Computed values

Calculations on Ag3 Ca3 In1 (#12) with r²SCAN yield a DOS(E_F) of 0.57 per eV per atom.
Calculations on Y2FeRu5B2 (P4/mbm) with r²SCAN yield a DOS(E_F) of 0.72 per eV per atom.
With r²SCAN, we obtain for Ag6 Ca1 Mg5 (#71) a DOS(E_F) of 0.29 per eV per atom.
With r²SCAN, we obtain for Al2 Ca1 Ni4 Y2 (#12) a DOS(E_F) of 0.60 per eV per atom.
With r²SCAN, we obtain for Pt1 Rh1 Si4 Y2 (#38) a DOS(E_F) of 0.32 per eV per atom.
With r2SCAN+U, we obtain for Ni4 O12 P3 (#122) a DOS(E_F) of 0.36 per eV per atom.
Calculations on Pd1 Si3 Y3 (#44) with r²SCAN yield a DOS(E_F) of 0.62 per eV per atom.
Calculations on ScRhCuAl (F-43m) with r²SCAN yield a DOS(E_F) of 0.52 per eV per atom.